DFT results

formula & case & method & remark & E − E(bulk R$\bar{3}$c corundum + free H$_2$O) at 0 K [meV per cation] & energy of the crystal that it was cut from relative to the bulk α (corundum, R-3c) phase [meV per cation] \\
\hline
freestanding (001)-oriented film of θ-phase Al$_2$O$_3$ (C2/m, 6 cation layers thick) & indexed with a = 11.8 Å, b = 2.9 Å, c = 5.6 Å, (2×1) slab, each surface with 2 adsorbed H$_2$O per 34 Å² & one-shot HSE06 on r2SCAN+rVV10 orbitals and geometries & not checked against measurements & 10.9 & 45.1 \\